According to PBEsol, monoclinic MgO6Zn5(100) surface (C2) (4.8 Å film) has a mean nearest-neighbor separation of 1.885 Å, an extent of the slab's atomic coordinates along the surface normal of 3.273 Å and a min. internuclear distance of 1.851 Å.